DFT results

PBEsol run on Ba₄Ta₂O₉ [P6₃/m], +2.4% strain along the [1-100] axis, no transverse cell relaxation finished: static dielectric constant ε0 = 19
HSE06 run on Hf₈Mo [I4/mmm], at the lattice parameters of Ta₈Mo finished: calculated E_gap = 0.0 eV